Q: What does r²SCAN+SOC + Boltzmann transport with a constant relaxation time give for Y3Ag3Ga8 (Immm) (r2SCAN structure, axes a < b < c) (remark: the same calculation in r2SCAN missed its lab check on Hall coefficients for a constant mean free path)?
A: The weak-field ordinary Hall coefficient at 295 K with the magnetic field along the a axis is -15.2 ×10⁻¹⁰ m³/C, the 295 K ordinary Hall coeff. (low field, B along b, − for electrons, + for holes) is -5.90 ×10⁻¹⁰ m³/C, the 295 K low-field ordinary Hall coefficient (B along c, electrons negative, holes positive) is -15.1 ×10⁻¹⁰ m³/C and the orientationally averaged weak-field ordinary Hall coefficient at 295 K is -12.0 ×10⁻¹⁰ m³/C.

Task: estimate the PBEsol at r²SCAN's lattice result for C on Si's site next to Ge on Si's site in alpha-quartz SiO2 (P3221) (charge 0, C1 symmetry, local vibrational mode: the highest of 5, in a phonon gap) (remark: its lab check passed, but had no case like this).
Answer: mode frequency (harmonic) 1012 1/cm

Task: estimate the DFT (r2SCAN) result for the S_O–Sn_Zn center in wurtzite zinc oxide (net charge +2 e).
Answer: net atomic charge from Bader analysis for one Zn atom 6.2 Å from the center of the defect 1.24 e

Q: What does DFT-PBEsol give for polar orthorhombic (Pca21) Hf0.5Zr0.5O2 with Sc on 6.25% of the cation sites and compensating vacancies on 1.56% of the O sites ((111) film at -1% biaxial strain, one quasi-random Hf15Zr15Sc2O63 cell, single domain, axis 1 the long one and 3 along the polarization as counted from fluorite) (remark: not checked against measurements)?
A: The elastic modulus C44 is 82 GPa, the elastic modulus C55 is 86 GPa and the elastic modulus C66 is 120 GPa.

Task: estimate the ωB97M-V/SMD//B3LYP-D4 with no outer waters result for NO3⁻ binding to [Bi(H2O)8]³⁺ in water (giving [Bi(NO3)(H2O)7]²⁺ + H2O) (ligand, in any protonation state: nitrate) (remark: this method missed its lab check; the method's mean absolute error on like measurements is 8.1 log units).
Answer: base-10 logarithm of the binding constant K at 25 °C 2.3 and standard Gibbs free energy of reaction at 25 °C -13.3 kJ mol⁻¹

Q: What does DFT (LDA) give for wurtzite AlN alloyed with Mg and Si at 8.33% and 8.33% of the cation sites, respectively ((0001) film, in-plane biaxial strain -3%, a single quasi-random Al40Mg4Si4N48 configuration) (remark: the same calculation in r2SCAN+rVV10 missed its lab check)?
A: The squared thickness-mode coupling factor k_t² is 3.3 %.

Task: estimate the DFT (r2SCAN) result for Sc/Ta co-doped orthorhombic Pbcn HfO2 with 12.5% Sc and 12.5% Ta on the cation sites (unstressed, disorder represented by a single Hf24Sc4Ta4O64 quasirandom cell) (remark: not checked against measurements).
Answer: shortest lattice parameter of the pseudocubic cell 4.874 Å, middle pseudocubic lattice parameter 5.205 Å and longest edge of the pseudocubic cell 5.730 Å

Task: estimate the DFT (r2SCAN) result for an O atom (bonded to 2 In and 2 Zn; 3.81 Å from the defect) at an O vacancy holding two H (charge +2; as one H on metal and a hydroxyl; the missing O was bonded to 2 In and 2 Zn; nearest metals In at 2.2 Å, In at 2.6 Å, Zn at 2.7 Å, Zn at 3.0 Å and In at 3.8 Å) in amorphous In-Ga-Zn-O (In:Ga:Zn = 2:1:2) (remark: such values missed their lab check; a learned potential made the glass; the structure isn't a minimum in HSE06).
Answer: C_Q(¹⁷O) -1.15 MHz and quadrupole asymmetry parameter η 0.15

Task: estimate the r²SCAN+rVV10 result for the reaction LaCl* + F* + HCl(g) → LaCl2* + HF(g) at a top La atom (originally bonded to 9 F) on (0001) LaF3 surface (cell area 1.33 nm²) (remark: not checked against measurements).
Answer: reaction energy of the ligand's uptake -0.13 eV

Q: What does r²SCAN on r²SCAN+rVV10 geometries give for one H2 molecule in amorphous SiO2 containing one OH for every six silicon atoms (simulated as Si36O75H6) (remark: not checked against measurements; the glass is a bond-switching model)?
A: The E_sol (most stable site, vs. free gas, < 0 if bound, median of 5 cells) is -0.04 eV.

Task: estimate the r²SCAN + a wind-force scattering model result for a single Hf self-diffusion hop by the vacancy mechanism in dihafnium silicide (Hf2Si) (I4/mcm) (jump vector (-0.31, 0, -0.5) in fractional coordinates, jump length 3.3 Å) (remark: this method missed its lab check; its sign is often wrong in transition metals).
Answer: K (= Z*w·ρ, j ∥ jump direction, negative along the electron flow) -84 μΩ-cm, electron-wind coefficient K = Z*_wind ρ for current along c (negative for a push along the electron flow) 102 μΩ-cm and electron-wind parameter K, effective wind charge number multiplied by resistivity, current in the basal plane perpendicular to c (negative sign: push along the electron flow) -378 μΩ-cm

Q: What does LAK on r²SCAN geometries give for a Zn atom (bonded to 4 O; 3.23 Å from the defect) at an O vacancy holding one H (charge -1; as H on metal; the missing O was bonded to 1 Ga and 2 Zn; nearest metals Ga at 1.9 Å, Zn at 2.0 Å, Zn at 2.5 Å, Zn at 3.5 Å and Zn at 3.6 Å) in amorphous In-Ga-Zn-O (In:Ga:Zn = 1:1:4) (remark: such values missed their lab check; a learned potential made the glass; metals trap two of the electrons, and in HSE06 such forms are almost never as stable as charge +1; includes a lasting rearrangement of the glass)?
A: The ⁶⁷Zn quadrupole coupling C_Q (eQV_zz/h) is 13.9 MHz.